DFT results

Compound; System; Method; Remark; Result
free pair of neutral magnesium and silver atoms; lowest electronic state found, relative to the separated-atom limit; scalar-relativistic MP2; not checked against measurements; "interaction energy (1.1 Å apart) 62.47 eV; interaction energy (1.2 Å apart) 39.60 eV; interaction energy (1.3 Å apart) 25.33 eV; interaction energy (1.4 Å apart) 16.32 eV; interaction energy (1.5 Å apart) 10.51 eV; interaction energy (1.6 Å apart) 6.683 eV"
surface reaction Ni(CH3NC(CH3)NCH2)(Me-amd)(ads) → Ni(Me-amd)(ads) + CH3NC(CH3)NCH2(ads) on NiSi(111) (Ni/Si termination); Me-amd: N,N'-dimethylacetamidinate; r2SCAN+rVV10//rev-vdW-DF2; this method puts whole depositions too far uphill; reaction energy (each species adsorbed separately) -0.32 eV
amorphous multicomponent oxide with In, Ga and Zn cations in a mole ratio of 5:1:6; "O atom (bonded to 2 In and 2 Zn; 2.42 Å from the defect) at an O vacancy holding two H (charge +2; as one H on metal and a hydroxyl; the missing O was bonded to 1 In and 3 Zn; nearest metals Zn at 1.8 Å, In at 2.0 Å, Zn at 2.4 Å, Zn at 2.4 Å and In at 3.6 Å)"; LAK on r2SCAN geometries; "such values missed their lab check; a learned potential made the glass; includes a lasting rearrangement of the glass"; quadrupole coupling C_Q of ¹⁷O -2.97 MHz
the reaction SiH3* → SiH2* + H* on Ru(10-11); -; optB88-vdW//rev-vdW-DF2; not checked against measurements; reaction energy (each species adsorbed separately) -0.24 eV